SnGeSTe (R3m), P substituting for Te, 1 in 7; PW91 (remark: doubtful: it includes the strain energy of another functional's geometry); energy of substitution 0.97 eV
skippenite (Bi2Se2Te) (R-3m), sheet, 3L; LDA; electron affinity χ 5.01 eV
In6AlGaAs4Sb4 (Pm); PET-OMAD-S (machine-learned potential); shear modulus (VRH average) 22.58 GPa; VRH Young's modulus 58.54 GPa; largest normal-mode wavenumber at the simulation cell's Brillouin-zone center 333.9 cm^-1; ΔE_mix vs. R3m In3GaAs2Sb2 and R3m In3AlAs2Sb2 0.410 meV per atom
Al6AsP2Sb3 (P31m); PBE; average volume per atom 25.7 Å3/atom